Calculated properties

Calculations on a surface Zr atom (bonded to 7 O, and to O of the adsorbate; 1.4 Å below the adsorbate-free surface's top heavy atom) beside reacted SiMe3(OMe) (split into C3H9Si (on O) and CH3O (on Zr)) on clean monoclinic ZrO2(-111) surface (0.75 nm⁻² coverage) with HSE06 ΔSCF on r2SCAN+rVV10 geometries (remark: its lab check passed, but had no case like this; its calibration, in a metal, may not carry over; other products may be lower; less sure for a transition metal in a compound) yield a core-level Zr 3d5/2 binding energy (from the vacuum level of the adsorbate-free surface, calibrated to one measured line) of 186.45 eV. Calculations on the fourth transition state in the aqueous cleavage of the Ge-N bond of GeF3-NHGe(OH)3 (a cluster model of the oxidised surface of a nitride of Ge) by HCl (3 further explicit waters, etchant at 1 mol/L, its parts already together, associative path; at this point: H transfer) with B3LYP-D4/C-PCM yield a Ge-N distance (bond to the leaving group) of 2.063 Å and a magnitude of the imaginary frequency of 514 cm-1. With harmonic transition-state theory on r2SCAN+rVV10//rev-vdW-DF2, we obtain for the reaction Ni(CH2CHCH2)(Cp)* → Ni(cyclo[CCHCHCHCH])(CH2CHCH2)* + H* on Ni/Si-terminated NiSi(111) precovered with 2.6 N(CH3)2 per nm² (A = 1.16 nm²) (remark: the same calculation in rev-vdW-DF2 missed its lab check on clean surfaces' barriers; the layer rearranges into a higher form than its reference, and a lower one may exist; the barrier may be too high, as the path starts above the reactants' lowest state; may be too fast, as any rise to the separated fragments isn't counted) a log10 of the forward rate constant in s⁻¹ (200 °C) of 2.5, a log10 of the forward rate constant in s⁻¹ (300 °C) of 4.2 and a log10 of the forward rate constant in s⁻¹ (400 °C) of 5.5. Calculations on an O atom (bonded to 2 In and 1 Ga at 1.78 to 2.13 Å) in non-crystalline In-Ga oxide of metal composition In:Ga = 1:2 (pristine, quenched model 3) with HSE06 on r2SCAN geometries (remark: such values missed their lab check; a learned potential made the glass) yield a quadrupole coupling C_Q of ¹⁷O of 6.59 MHz. Calculations on a C atom (in a molecule with no bond to the surface; bonded to H and 2 C; one of 4 alike) of intact adsorbed benzotriazole on NH2/NH-terminated β-Si3N4(0001) with 6.0 NH2 nm⁻² and 6.0 NH nm⁻² (0.67 nm⁻² coverage) with HSE06 ΔSCF on r2SCAN+rVV10 geometries (remark: not checked against measurements) yield a core-level C 1s binding-energy shift (relative to C bonded to H and 2 C in gaseous benzotriazole, a mean over 4 such atoms) of -1.49 eV. With r2SCAN on HSE06 geometries, we obtain for an aluminum substitutional on titanium paired with hydrogen in an interstitial position (Al(Ti)–H(i)) in rutile titanium dioxide (charge +1, spin 1/2, about C1 symmetry, nucleus: O with 2 Ti at 1.85 to 2.06 Å and 1 Al at 1.95 Å, 2.68 Å from the atom with the most spin) (remark: the sign means little, as η is near 1) a quadrupole coupling eQVzz/h of ¹⁷O of -1.69 MHz. With DFT-r2SCAN, we obtain for an O atom (bonded to 1 In, 2 Ga and 1 Zn; 3.42 Å from the defect) at an O vacancy holding two H (charge +2; as one H on metal and a hydroxyl; the missing O was bonded to 3 In and 1 Zn; nearest metals In at 2.2 Å, In at 2.4 Å, Zn at 2.5 Å, In at 3.1 Å and In at 3.2 Å) in amorphous In-Ga-Zn oxide (In:Ga:Zn = 1:3:6) (remark: not checked against measurements; a learned potential made the glass; without the cell's charged background, about 0.2 eV higher per unit of positive charge; with the core hole its sign may differ) an initial-state O 1s binding-energy shift (relative to its element's mean in the defect-free film) of 0.61 eV and an initial-state O 1s binding-energy shift (relative to the same atom without the defect) of -0.03 eV. Calculations on a ruthenium substitutional on zinc (RuZn) in zinc oxide (ZnO) (M_tot = 1 μ_B at q = +3, M_tot = 0 μ_B at q = +2) with DD-r2SCAN (remark: from an extrapolated curve; such barriers missed their lab check, and real ones can be far lower) yield a classical capture barrier from the configuration-coordinate curves (electron capture at charge +3) of 0.92 eV. With HSE06 ΔSCF on r2SCAN+rVV10 geometries, we obtain for a Mn atom (in HMnS; bonded to S, and to 2 O of the surface) of the adsorbed product of the step O-Mn(EtCp)* + H2S → O-Mn(SH)* + EtCpH (earlier: Mn(EtCp)2 binds at O-H and loses EtCp as EtCpH) on α-cristobalite SiO2(101) with 4.9 Q³ silanols/nm² (0.61 nm⁻² coverage) (remark: not checked against measurements; the product may have lower forms; less sure, as electrons probably drifted into a level that the hole pulls down; about the mean of a spin-split line; less sure for a transition metal in a compound) a core-level Mn 2p3/2 binding-energy shift (relative to Mn bonded to 8 C in gaseous Mn(MeCp)(CO)3) of 1.21 eV. With rev-vdW-DF2, we obtain for Zr(N(CH3)2)2Cp adsorbed on Al-terminated D023-ZrAl3(110) a shortest bond from adsorbate Zr to surface Al of 2.98 Å, a shortest bond from adsorbate N to surface Al of 1.96 Å, a longest Zr-N bond length within the adsorbate of 2.42 Å, a longest C-N bond length within the adsorbate of 1.48 Å, a longest Zr-C bond length within the adsorbate of 2.54 Å and a longest C-C bond length within the adsorbate of 1.42 Å. With PBEsol ΔSCF on r2SCAN geometries, we obtain for an O atom (bonded to 1 Al at 1.93 Å, 2 Hf at 2.10 to 2.16 Å and 1 Mo at 2.33 Å; bonded to the added Al; 1.6 Å into the monoclinic HfO2(010) from the electrode's outer plane) at Al on Mo's site (in the electrode's outer plane) in a stack of m-HfO2(010) between Mo(110) electrodes (remark: atoms' shifts narrowly missed their lab check; one small model of the interface) a core-level O 1s binding-energy shift (relative to the same atom without the defect) of 0.15 eV, an initial-state part of the O 1s shift (relative to the same atom without the defect) of 0.08 eV and a final-state (screening) part of the O 1s shift (relative to the same atom without the defect) of 0.07 eV. Calculations on an iridium substitutional on tungsten (IrW) in tungsten carbide (WC) (P-6m2) with DFT-r2SCAN yield a Bader charge of Ir of 0.27 e, a magnetic moment of Ir of 0 μB, a relaxation volume of -0.8 Å³, a shortest Ir-C distance of 2.21 Å and a shortest Ir-W distance of 2.84 Å. With optB88-vdW//rev-vdW-DF2, we obtain for the reaction SiH4* + Cl* → SiH3* + HCl* on Si-terminated PtSi(011) (axes b < a < c) precovered with 6.3 Cl per nm² (A = 1.58 nm²) (remark: not checked against measurements; the layer rearranges into a higher form than its reference, and a lower one may exist; the surface itself rearranges) a reaction energy (each species adsorbed separately) of 0.03 eV. With r2SCAN+rVV10, we obtain for an O vacancy complexed with NH near the amorphous SiO2/monolayer MoS2 interface (distance from interface 1 into the amorphous SiO2: 1.8 Å) (remark: one site in one model; this method missed its lab check) a N-H bond length (charge state 0) of 1.010 Å, a harmonic N-H stretch wavenumber (charge state 0) of 3565 cm-1, an anharmonic N-H stretch wavenumber (charge state 0) of 3411 cm-1, a harmonic N-D stretch wavenumber (charge state 0) of 2605 cm-1 and an anharmonic N-D stretch wavenumber (charge state 0) of 2523 cm-1. Calculations on a Zn atom (bonded to 4 O; 3.61 Å from the defect) at an O vacancy (charge +2; the missing O was bonded to 1 Ga and 2 Zn; nearest metals Zn at 1.9 Å, Ga at 2.4 Å, Zn at 2.4 Å, Ga at 2.7 Å and Zn at 2.8 Å) in non-crystalline Ga-Zn oxide of metal composition Ga:Zn = 1:1 with HSE06 on r2SCAN geometries (remark: such values missed their lab check; a learned potential made the glass) yield a quadrupole coupling C_Q of ⁶⁷Zn of 15.6 MHz. Calculations on a technetium substitutional on tin (TcSn) in rutile tin dioxide (charge +2, spin 1/2, about D2h symmetry, nucleus: Sn with 6 O at 2.04 to 2.14 Å, 3.21 Å from the atom with the most spin, mean of 2 alike) with PBEsol on HSE06 geometries yield a net spin on the atom (in its Voronoi cell) of 0.023 electrons. With harmonic transition-state theory on optB88-vdW//rev-vdW-DF2, we obtain for breakdown of CH2C(O)CHC(CH)O already adsorbed on platinum (111) into CH2C(O)CHCO* and CH* (remark: the same calculation in rev-vdW-DF2 missed its lab check on barriers) a log10 of the forward rate constant in s⁻¹ (200 °C) of 4.1, a log10 of the forward rate constant in s⁻¹ (300 °C) of 5.6, a log10 of the forward rate constant in s⁻¹ (400 °C) of 6.8 and a log10 of the backward rate constant in s⁻¹ (300 °C, per site at unit coverages) of -0.8. With LAK on r2SCAN geometries, we obtain for an O atom (of a hydroxyl; neighbours Zn at 1.94 Å (which has 4 O), In at 2.29 Å (5 O), In at 2.33 Å (6 O); H at 0.969 Å; 0.97 Å from the defect) at interstitial H (charge +1; as a hydroxyl; nearest metals Zn at 2.3 Å, Zn at 2.5 Å, In at 2.6 Å, In at 2.8 Å and In at 2.8 Å) in amorphous In-Ga-Zn oxide (In:Ga:Zn = 3:1:1) (remark: such values missed their lab check; a learned potential made the glass; includes a lasting rearrangement of the glass) a quadrupole coupling C_Q of ¹⁷O of -6.76 MHz and a field-gradient asymmetry η of 0.61. With r2SCAN+rVV10 on rescaled PBEsol geometries, we obtain for the (5 9 7) surface of cobalt disilicide (CoSi2) (structure: fluorite (C1), reconstruction: none, vicinal to: (111), terrace termination: full Si-Co-Si layer, edge termination: lowest in PBEsol energy at mid-range μ, least coordinated atom: Si (CN 5), Si surplus over bulk and terraces: 1 per period) (remark: not checked against measurements) a surface energy (chemical potentials midway between the pure elements' limits) of 2.15 J/m2. With DD-r2SCAN, we obtain for a calcium substitutional on gallium paired with a chlorine substitutional on oxygen (CaGa–ClO) in β-gallium oxide (C2/m) (minimum-energy configuration at every charge state) (remark: not checked against measurements) a relaxation volume (charge +1, Fermi level at the valence band top) of 23.0 Å³ and a relaxation volume (charge +1, Fermi level at the conduction band bottom) of 30.2 Å³. Calculations on gold on a lattice site paired with sulfur on a lattice site (AuSi–SSi) in silicon (Si) (charge 0, spin 1/2, about Cs symmetry, nucleus: Si with 4 Si at 2.35 to 2.36 Å, 5.86 Å from the atom with the most spin, mean of 2 alike) with DFT-HSE06 (remark: the isotropic part lacks core polarization) yield an isotropic ²⁹Si hyperfine coupling a of -10.7 MHz and an axial ²⁹Si hyperfine coupling b (A∥ = a + 2b) of -1.88 MHz. Calculations on an O atom (bonded to 3 Ga at 1.84 to 1.98 Å) in amorphous mixed oxide of indium, gallium and zinc in the atomic proportions 1:2:1 (pristine, quenched model 5) with DFT-r2SCAN (remark: such values missed their lab check; a learned potential made the glass) yield a quadrupole coupling C_Q of ¹⁷O of 5.64 MHz and a field-gradient asymmetry η of 0.45. Calculations on a tellurium substitutional on phosphorus paired with a vacant gallium site (TeP–VGa) in gallium phosphide (GaP) (charge -1, spin 1/2, about Cs symmetry, nucleus: Ga with 4 P at 2.33 to 2.39 Å, 5.88 Å from the atom with the most spin, mean of 2 alike) with r2SCAN on HSE06 geometries (remark: the isotropic part lacks core polarization; in a test radical the isotropic part was over 25% off the all-electron value) yield an isotropic ⁶⁹Ga hyperfine coupling a of 20.6 MHz and an axial ⁶⁹Ga hyperfine coupling b (A∥ = a + 2b) of 3.89 MHz. With r2SCAN+rVV10 on rescaled r2SCAN geometries, we obtain for carbon in an interstitial position (C(i)) in nickel disilicide (NiSi2) (Fm-3m) (C incorporated from CH4 with loss of H2, at its preferred site coordinated to 3 Si and 1 Ni) (remark: not checked against measurements) a solution energy (without zero-point energy) of 4.72 eV and a solution energy (with zero-point energy from r2SCAN) of 4.18 eV. With HISS, we obtain for a technetium substitutional on indium (TcIn) in indium phosphide (InP) (M_tot = 1 μ_B at q = +1, M_tot = 0 μ_B at q = 0) (remark: this method missed its lab check) a transition level above valence band (+1/0) of 0.48 eV and a transition level below conduction band (+1/0) of 1.25 eV. Calculations on an O atom (bonded to 1 Si at 1.63 Å, 1 Zr at 2.05 Å and 1 Hf at 2.77 Å; 4.1 Å from the defect's centre; at the interface) at an O vacancy with added 2 H (charge 0; 0.3 Å into the amorphous SiO2 from the interface) in a stack of orthorhombic Hf0.5Zr0.5O2(100) on amorphous SiO2 with r2SCAN ΔSCF on HSE06 geometries (remark: atoms' shifts narrowly missed their lab check; one small model of the interface; the alloy is an ordered stand-in; atoms move off their sites) yield a core-level O 1s binding-energy shift (relative to the mean line inside the orthorhombic Hf0.5Zr0.5O2 without the defect) of 0.40 eV. With RPBE//rev-vdW-DF2, we obtain for splitting of chemisorbed SiICH3 into adsorbed SiCH3 and an iodine adatom on Si-terminated Mo5Si3(110) an activation barrier from the adsorbed reactant of 0.30 eV. Calculations on gaseous PtMe3 (name: trimethylplatinum) with binary-encounter-Bethe (BEB) theory on G0W0 levels//ωB97X-D3(BJ) (remark: not checked against measurements) yield a peak total electron-impact ionization cross section of 18.0 Å² and an electron energy at the peak of the ionization cross section of 70 eV. Calculations on an N atom (bonded to 1 Al at 1.90 Å and 4 Ti at 1.97 to 2.37 Å; bonded to the added Al; in the electrode's outer plane) at Al on Ti's site (1.0 Å outside the electrode's outer plane) in a stack of stack of ZrO2 (monoclinic, (010) orientation) between TiN(001) electrodes with its oxygen content raised by 5.5 atoms/nm² with LAK ΔSCF on r2SCAN geometries (remark: atoms' shifts narrowly missed their lab check; one small model of the interface; atoms move off their sites) yield a core-level N 1s binding energy (from the Fermi level, calibrated to one measured line) of 396.09 eV and a core-level N 1s binding-energy shift (relative to the mean line inside the electrode without the defect) of -1.02 eV. With PBEsol on HSE06 geometries, we obtain for interstitial H (charge +1; 2.2 Å into the GaN from the interface at the Ga face (0001) of GaN; nearest its centre are H at 0.0 Å, N at 1.0 Å and Ga at 2.0 Å) in a stack of Al2O3 on GaN(0001) (remark: atoms' shifts narrowly missed their lab check; one small model of the interface; the glass has partly ordered) an initial-state Ga 2p binding-energy shift caused by the defect (one atom 3.2 Å from the defect's centre) of 0.37 eV, an initial-state Ga 2p binding-energy shift caused by the defect (one atom 3.3 Å from the defect's centre) of 0.38 eV, an initial-state N 1s binding-energy shift caused by the defect (one atom 3.4 Å from the defect's centre) of 0.35 eV and an initial-state N 1s binding-energy shift caused by the defect (one atom 3.5 Å from the defect's centre) of 0.34 eV. With r2SCAN with HSE06 band edges, we obtain for a rhenium substitutional on zinc (ReZn) in ZnMgO2 (Pmc21) (ordered alloy) (remark: spin-orbit coupling matters here, and is left out; less sure for a partly filled d or f shell; a charge may not be stable; an unsure finite-size correction; the host's gap may be too narrow) a transition level above valence band (+4/+3) of 0.07 eV and a transition level below conduction band (+4/+3) of 3.79 eV. Calculations on an In atom (with a share of the trapped electrons; neighbours O at 2.21, 2.25, 2.25 and 2.35 Å; nearest metal In at 2.86 Å; 1.75 Å from the defect) at an O vacancy (charge 0; the missing O was bonded to 2 In and 1 Zn; nearest metals In at 1.8 Å, Zn at 2.0 Å, In at 2.1 Å, In at 3.5 Å and Ga at 3.5 Å) in amorphous In-Ga-Zn oxide (In:Ga:Zn = 4:2:3) with DFT-r2SCAN (remark: such values missed their lab check, which had only other elements; a learned potential made the glass; the sign means little, as η is near 1) yield a quadrupole coupling C_Q of ¹¹⁵In of -193 MHz and a field-gradient asymmetry η of 0.98.